{"compound": "orthorhombic Y3Pd3Zn2Cd", "space_group": "Amm2", "method": "PBEsol", "density of states within about 0.2 eV of the Fermi level [states/eV per atom]": 0.692}
{"compound": "tetragonal RhCuIn3", "space_group": "I4mm", "method": "r2SCAN", "density of states within about 0.2 eV of the Fermi level [states/eV per atom]": 0.406}
{"compound": "tetragonal RuPt2Ni2Ga5", "space_group": "P4mm", "method": "PBEsol", "density of states within about 0.2 eV of the Fermi level [states/eV per atom]": 0.429}
{"compound": "Zr2Ta3Cr", "space_group": "R-3m", "system": "+1.2% uniaxial strain along [1-100]", "method": "r2SCAN", "density of states within about 0.2 eV of the Fermi level [states/eV per atom]": 1.365, "energy relative to the unstrained cell [meV/atom]": 1.154, "uniaxial stress, positive in tension [GPa]": 1.788}
{"compound": "rhombohedral Co5In2Ni", "space_group": "R3m", "system": "+2% (10-10) biaxial strain, out-of-plane dimension fixed", "method": "HSE06", "remark": "doubtful: the cells may be in different spin or electronic states, so their differences needn't come from the stated change", "density of states within about 0.2 eV of the Fermi level [states/eV per atom]": 0.199, "spin polarisation near the Fermi level [%]": 11.43, "largest spin moment on one atom [μB]": 2.359}
{"compound": "hexagonal Sc2S", "space_group": "P63mc", "system": "P = 1 GPa", "method": "MS0", "density of states within about 0.2 eV of the Fermi level [states/eV per atom]": 0.902}
{"compound": "CrV2Te4", "space_group": "Cm", "method": "BEEF-vdW", "density of states within about 0.2 eV of the Fermi level [states/eV per atom]": 0.657, "spin polarisation near the Fermi level [%]": 8.48, "largest spin moment on one atom [μB]": 2.923}
{"compound": "rhombohedral SbNiH6", "space_group": "R-3", "system": "P = 3 GPa", "method": "r2SCAN", "density of states within about 0.2 eV of the Fermi level [states/eV per atom]": 0.169}
{"compound": "cubic neptunium phosphide (NpP)", "space_group": "Pm-3m", "method": "r2SCAN", "density of states within about 0.2 eV of the Fermi level [states/eV per atom]": 1.019, "mean Fermi velocity [10⁵ m/s]": 3.369, "spin polarisation near the Fermi level [%]": 89.78, "largest spin moment on one atom [μB]": 3.654, "experiment": "NpP (NaCl type, Fm-3m): ordered moment = 2.3 μB (for Np, larger of two moments in 3+3- structure)"}
{"compound": "orthorhombic Pd4Ag5", "space_group": "Immm", "system": "(100) plane strained biaxially by -3%", "method": "r2SCAN", "density of states within about 0.2 eV of the Fermi level [states/eV per atom]": 0.343, "energy relative to the unstrained cell [meV/atom]": 19.59, "mean in-plane stress, positive in tension [GPa]": -6.494}
{"compound": "tetragonal PdNiAu6", "space_group": "I4/mmm", "system": "(001) plane strained biaxially by +2%", "method": "AM05", "density of states within about 0.2 eV of the Fermi level [states/eV per atom]": 0.456}
{"compound": "orthorhombic Rb2PdPtO4", "space_group": "Amm2", "system": "(100) plane strained biaxially by +1.2%", "method": "r2SCAN", "density of states within about 0.2 eV of the Fermi level [states/eV per atom]": 0.737, "energy relative to the unstrained cell [meV/atom]": 0.784, "mean in-plane stress, positive in tension [GPa]": 0.708}
{"compound": "orthorhombic iridium monoboride (IrB)", "space_group": "Cmcm", "system": "(010) plane strained biaxially by -1.5%", "method": "HSEsol", "density of states within about 0.2 eV of the Fermi level [states/eV per atom]": 0.078, "energy relative to the unstrained cell [meV/atom]": 9.678, "mean in-plane stress, positive in tension [GPa]": -9.567}
{"compound": "tetragonal tungsten hemiboride (W2B)", "space_group": "I4/mcm", "system": "applied [001]–[100] shear of +5.4%", "method": "r²SCAN+SOC", "density of states within about 0.2 eV of the Fermi level [states/eV per atom]": 0.485}
{"compound": "ZrV2C2", "space_group": "Immm", "method": "r²SCAN-L", "density of states within about 0.2 eV of the Fermi level [states/eV per atom]": 0.391}
{"compound": "trigonal TiNbNi2Cu2", "space_group": "P-3m1", "method": "LDA", "density of states within about 0.2 eV of the Fermi level [states/eV per atom]": 0.977}